Computed values

HSE06 hybrid DFT run on H interstitial near the amorphous Hf0.5Zr0.5O2/amorphous SiO2 interface, on the a-Hf0.5Zr0.5O2 side, 4.5 Å from interface 1, bonds: 1 O at charge +2, 1 Hf and 1 Zr at charge -2 (remark: one site in one model; a metastable level; the glass itself may hold the carrier; the H stays a proton, with its electrons on the stack's own atoms; this method missed its lab check) finished: transition level above valence band of amorphous Hf0.5Zr0.5O2 (+1/0) = 5.27 eV, transition level below conduction band of amorphous Hf0.5Zr0.5O2 (+1/0) = 0.04 eV, transition level above valence band of amorphous SiO2 (+1/0) = 5.98 eV, transition level below conduction band of amorphous SiO2 (+1/0) = 1.50 eV